Simulation summary

[r2SCAN+rVV10] bare Ir(111) slab, surface Ir atom (bonded to 12 Ir; 2.2 Å below the surface's top heavy atom; one of 16 alike): shortest bond length Ir-Ir = 2.68 Å, longest bond length Ir-Ir = 2.71 Å